According to derived from r²SCAN, and from the RPA on the lowest face (on RPBE's orbitals, with r²SCAN's relaxation), Ni₂CuSi [I4/mmm] has a product of shear modulus and interatomic spacing divided by the surface energy in the random phase approximation of 7.3.